Computed values

When a surface Si atom (bonded to 3 Si, and to O of the adsorbate; 1.1 Å below the adsorbate-free surface's top heavy atom) beside reacted MoO2Cl2 (split into ClMoO2 (on Si) and Cl (on Si)) on bare Si(111), with adatoms and rest atoms (2×2) (coverage 0.65 per nm²) is calculated with r2SCAN+rVV10 (remark: the real surface's full reconstruction is left out; other products may be lower), the shortest bond length Si-Si is 2.37 Å, the longest bond length Si-Si is 2.44 Å and the bond length Si-O (to the adsorbate) is 1.70 Å.
We ran r2SCAN+rVV10 on a surface Si atom (bonded to 2 Si and 4 Ti, and to Si of the adsorbate; 0.1 Å below the adsorbate-free surface's top heavy atom; one of 2 alike) beside reacted SiCl2 (split into Si (on Si and Ti) and 2 × Cl (on Ti)) on clean C54-TiSi2(001) (coverage 0.64 per nm²) (remark: the thin slab distorts; the surface is metastable, as it has a lower form; other products may be lower) and found that its shortest bond length Si-Si is 2.49 Å, its longest bond length Si-Si is 2.59 Å, its shortest bond length Si-Ti is 2.54 Å, its longest bond length Si-Ti is 2.79 Å and its bond length Si-Si (to the adsorbate) is 2.30 Å.